First-principles data

[DFT-HSE06] C_O with added H near the a-SiO2/a-InGaZnO4 interface, within non-crystalline InGaZnO4, 2.5 Å from interface no. 2 (remark: one site in one model; includes a wider rearrangement of the stack; an unsure charge correction; the passivant doesn't stay bonded at the defect; not checked against measurements): passivation reaction energy (negative if exothermic) exchanging atoms with H2 molecules (Fermi level at mid-gap of amorphous InGaZnO4) = -2.09 eV
[DFT-r2SCAN] B_Si–H complex near the SiO2/Si(001) interface (model 2), 2.8 Å deep in Si, measured from interface 1 (remark: one site in one model; includes a wider rearrangement of the stack; not checked against measurements): passivation reaction energy (negative if exothermic) exchanging atoms with H2 molecules (Fermi level at mid-gap of Si) = 0.33 eV
[HISS] Mg on Ga's site with added H near the interface of Si3N4 on the polar faces of Al0.25Ga0.75N, site in Al0.25Ga0.75N, distance to interface 1 = 3.1 Å, Al0.25Ga0.75N(0001) metal face next to Si3N4 (remark: one site in one model; its depth differs with its charge; not checked against measurements): passivation reaction energy (negative if exothermic) exchanging atoms with H2 molecules (Fermi level at mid-gap of Al0.25Ga0.75N) = -1.46 eV
[HISS] oxygen vacancy with an added hydrogen atom near the interface of orthorhombic Hf0.5Zr0.5O2(100) deposited on amorphous Al2O3, within non-crystalline Al2O3, 0.0 Å from interface no. 1 (remark: one site in one model; a lower structure may be missing; the passivant doesn't stay bonded at the defect; its depth differs with its charge; not checked against measurements): passivation reaction energy (negative if exothermic) exchanging atoms with H2 molecules (Fermi level at mid-gap of orthorhombic Hf0.5Zr0.5O2) = -0.99 eV
[DFT-r2SCAN] an O vacancy with added H near the interface of orthorhombic Hf0.5Zr0.5O2(100) on amorphous SiO2, 1.8 Å into the orthorhombic Hf0.5Zr0.5O2 from interface 2 (remark: one site in one model; the passivant doesn't stay bonded at the defect; its depth differs with its charge; not checked against measurements): passivation reaction energy (negative if exothermic) exchanging atoms with H2 molecules (Fermi level at mid-gap of orthorhombic Hf0.5Zr0.5O2) = -0.62 eV
[HISS] a Si dangling bond (backed by two Si and one Ge) with added H near the interface of nitrided SiO2 on Si0.75Ge0.25(110) strained to Si, 0.7 Å into the Si0.75Ge0.25 from interface 1 (remark: one site in one model; a lower structure may be missing; the same calculation in HSE06 missed its lab check): passivation reaction energy (negative if exothermic) exchanging atoms with H2 molecules (Fermi level at mid-gap of Si0.75Ge0.25) = -1.23 eV
[DFT-r2SCAN] Si vacancy with added 4 H near the interface of HfO2/SiO2 on Si0.75Ge0.25(001) strained to Si, 3.1 Å into the Si0.75Ge0.25 from interface 1, its upper (001) face against SiO2 (remark: one site in one model; the defect moves or rebonds away from this site; not checked against measurements): passivation reaction energy (negative if exothermic) exchanging atoms with H2 molecules (Fermi level at mid-gap of Si0.75Ge0.25) = -2.86 eV
[DFT-r2SCAN] Si on Ga's site with added H near the interface of pseudomorphic Al0.25Ga0.75N on GaN(0001), 3.6 Å deep in GaN, interface 1, Ga-face (0001) GaN/Al0.25Ga0.75N (remark: one site in one model; the passivant doesn't stay bonded at the defect; not checked against measurements): passivation reaction energy (negative if exothermic) exchanging atoms with H2 molecules (Fermi level at mid-gap of GaN) = 1.39 eV
[HISS] Ga DB (N_3 back-bonds) with added H, SiO2 on polar GaN, near-interface, 0.6 Å deep in GaN, interface 1, Ga-face (0001) GaN/SiO2 (remark: one site in one model; a lower structure may be missing; not checked against measurements): passivation reaction energy (negative if exothermic) exchanging atoms with H2 molecules (Fermi level at mid-gap of GaN) = 0.22 eV
[HISS] an O vacancy with added H near the interface of monoclinic HfO2(001) on amorphous SiO2, 0.2 Å into the monoclinic HfO2 from interface 1 (remark: one site in one model; the defect moves or rebonds away from this site; the passivant doesn't stay bonded at the defect; includes a wider rearrangement of the stack; its depth differs with its charge; not checked against measurements): passivation reaction energy (negative if exothermic) exchanging atoms with H2 molecules (Fermi level at mid-gap of monoclinic HfO2) = -0.16 eV
[HISS] an O vacancy with added 2 H near the interface of amorphous Al2O3 on β-Ga2O3(-201), 3.1 Å into the amorphous Al2O3 from interface 1 (remark: one site in one model; a lower structure may be missing; the passivant doesn't stay bonded at the defect; its depth differs with its charge; not checked against measurements): passivation reaction energy (negative if exothermic) exchanging atoms with H2 molecules (Fermi level at mid-gap of β-Ga2O3) = -2.35 eV
[DFT-r2SCAN] an In dangling bond (backed by two P and one O) with added H near the interface of Al2O3 on In-terminated InP(001), 0.3 Å into the InP from interface 2, the lower cation-terminated (001) face of InP against Al2O3 (remark: one site in one model; the defect moves or rebonds away from this site; a lower structure may be missing; not checked against measurements): passivation reaction energy (negative if exothermic) exchanging atoms with H2 molecules (Fermi level at mid-gap of InP) = 0.39 eV